DFT results

Within r²SCAN, chalcopyrite AgAlS2 (I-42d) (+1% uniaxial strain along [001]) is found to have an E(ε) − E(0) of 0.227 meV atom⁻¹ and a uniaxial normal stress (compression negative) of 0.345 GPa.

orthorhombic Ag4Al3 (No. 71) (+2% (001) biaxial strain, out-of-plane dimension fixed) was studied in EAM (force field) (remark: doubtful: it relaxed to a cell whose proportions differ from the given one's by over 8%), where its E(ε) − E(0) equals 8.605 meV atom⁻¹ and its average in-plane stress (σxx + σyy)/2 (tensile > 0) equals 3.712 GPa.

AgInGeSe4 (I-4) (+1.5% uniaxial strain along [001], other dimensions held) was studied in r²SCAN, where its E(ε) − E(0) equals 0.864 meV atom⁻¹ and its uniaxial normal stress (compression negative) equals 0.681 GPa.

rhombohedral MgHg2ZnSe4 (No. 160) (uniaxial [0001] strain of +0.8%) was studied in LDA, where its E(ε) − E(0) equals 0.339 meV atom⁻¹ and its uniaxial normal stress (compression negative) equals 0.529 GPa.

hexagonal Cs3AgTe (No. 176) (uniaxial [0001] strain of -1%) was studied in r²SCAN, where its E(ε) − E(0) equals 0.406 meV atom⁻¹ and its uniaxial normal stress (compression negative) equals -0.265 GPa.

Within HSE03, cubic MoNiAl2 (No. 225) ((001) in-plane biaxial strain of +3%) (remark: doubtful) is found to have an E(ε) − E(0) of 19.65 meV atom⁻¹.

L21 TiCu2Al ((001) in-plane biaxial strain of -0.8%) was studied in PET-OMat-S (machine-learned potential), where its E(ε) − E(0) equals 0.623 meV atom⁻¹ and its average in-plane stress (σxx + σyy)/2 (tensile > 0) equals -0.901 GPa.

Within GGA-PBEsol, 3C-aluminum nitride (-1.5% [111] uniaxial strain, lateral dimensions fixed) is found to have an E(ε) − E(0) of 3.344 meV atom⁻¹ and a uniaxial normal stress (compression negative) of -6.746 GPa.

monoclinic TaAu5 (No. 12) ((001) in-plane biaxial strain of -1.5%) was studied in r²SCAN (remark: doubtful), where its E(ε) − E(0) equals 4.067 meV atom⁻¹.

Within WC, hexagonal silicon dioxide (No. 182) (sheared by +3.38% between the [11-20] and [1-100] axes) is found to have an E(ε) − E(0) of -0.956 meV atom⁻¹ and a shearing stress (τ) of 0.852 GPa.

Within PET-OMat-S (machine-learned potential), tetragonal TiMo7 (No. 123) (-3% (001) biaxial strain, out-of-plane dimension fixed) is found to have an E(ε) − E(0) of 52.69 meV atom⁻¹ and an average in-plane stress (σxx + σyy)/2 (tensile > 0) of -19.25 GPa.

Within r²SCAN, Ag2CdGeTe2Se2 (C2) (+1.5% biaxial strain in the (100) plane, other dimensions held) is found to have an E(ε) − E(0) of 3.850 meV atom⁻¹ and an average in-plane stress (σxx + σyy)/2 (tensile > 0) of 1.368 GPa.

monoclinic Sc2GaAlN4 (No. 10) (+2% [100] uniaxial strain, lateral dimensions fixed) was studied in r²SCAN, where its E(ε) − E(0) equals 5.295 meV atom⁻¹ and its uniaxial normal stress (compression negative) equals 8.556 GPa.

Within r2SCAN+rVV10, trigonal hafnium molybdate (No. 164) ((0001) in-plane biaxial strain of -3.6%) is found to have an E(ε) − E(0) of 12.86 meV atom⁻¹ and an average in-plane stress (σxx + σyy)/2 (tensile > 0) of -4.023 GPa.

Within r²SCAN, rhombohedral B2NP (No. 160) ((0001) in-plane biaxial strain of +0.75%) is found to have an E(ε) − E(0) of 1.635 meV atom⁻¹ and an average in-plane stress (σxx + σyy)/2 (tensile > 0) of 3.934 GPa.

rhombohedral CsBrF2 (No. 166) ((0001) in-plane biaxial strain of +0.75%) was studied in AM05, where its E(ε) − E(0) equals -0.141 meV atom⁻¹ and its average in-plane stress (σxx + σyy)/2 (tensile > 0) equals 0.119 GPa.

Within r²SCAN, monoclinic Sc2CuAgSn2S6 (No. 8) (uniaxial [100] strain of +1%) is found to have an E(ε) − E(0) of 0.275 meV atom⁻¹ and a uniaxial normal stress (compression negative) of 0.407 GPa.

Within GGA-PBEsol, rhombohedral HgGa4Sb4Te (No. 160) (uniaxial [11-20] strain of -2%) is found to have an E(ε) − E(0) of 2.628 meV atom⁻¹ and a uniaxial normal stress (compression negative) of -1.455 GPa.

Within SevenNet-0 (machine-learned potential), InGaZnO4 (R3m) (-1% biaxial strain in the (0001) plane) is found to have an E(ε) − E(0) of 1.890 meV atom⁻¹ and an average in-plane stress (σxx + σyy)/2 (tensile > 0) of -2.537 GPa.

W2SnS3Se3 (Cm) (+1.6% biaxial strain in the (001) plane) was studied in r2SCAN+D3(BJ), where its E(ε) − E(0) equals 6.036 meV atom⁻¹ and its average in-plane stress (σxx + σyy)/2 (tensile > 0) equals 2.756 GPa.

Mg3HgS4 (P-43m) (+3% biaxial strain in the (110) plane) was studied in GGA-PBEsol, where its E(ε) − E(0) equals 11.61 meV atom⁻¹ and its average in-plane stress (σxx + σyy)/2 (tensile > 0) equals 2.729 GPa.

Ba2BiSbO6 (R-3) (-1% biaxial strain in the (0001) plane) was studied in r²SCAN, where its E(ε) − E(0) equals 2.213 meV atom⁻¹ and its average in-plane stress (σxx + σyy)/2 (tensile > 0) equals -2.256 GPa.

monoclinic Y6C3Se2S (No. 12) ((001) in-plane biaxial strain of +1%) was studied in r²SCAN, where its E(ε) − E(0) equals 2.811 meV atom⁻¹ and its average in-plane stress (σxx + σyy)/2 (tensile > 0) equals 2.248 GPa.

Within r²SCAN, indium(III) nitride (uniaxial [11-20] strain of -0.8%) is found to have an E(ε) − E(0) of 0.498 meV atom⁻¹ and a uniaxial normal stress (compression negative) of -1.276 GPa.